First-principles data

We ran hybrid DFT (HSE06) on Au2ZnSnS4 in I-42m and found that its computed E_gap is 0.28 eV.